{"compound": "Fe₄NbTi", "space_group": "F-43m, no. 216", "method": "r2SCAN meta-GGA", "states at the Fermi level [per eV per atom]": 0.82}